First-principles data

1. cubic Sc2O3 (Ia-3), Mg on Sc's site next to N on O's site, charge 0, on the Sc site with 6 O at 2.08 to 2.16 Å, atom: Sc with 1 N at 2.04 Å and 5 O at 2.05 to 2.13 Å, 2.0 Å from the defect: PBEsol ΔSCF on r2SCAN geometries (remark: such values missed their lab check, which had only other elements) core-level Sc 2p binding-energy shift (relative to the same site in the perfect crystal) -0.90 eV, core-level Sc 2p binding-energy shift (relative to the mean over Sc's sites in the perfect crystal) -0.93 eV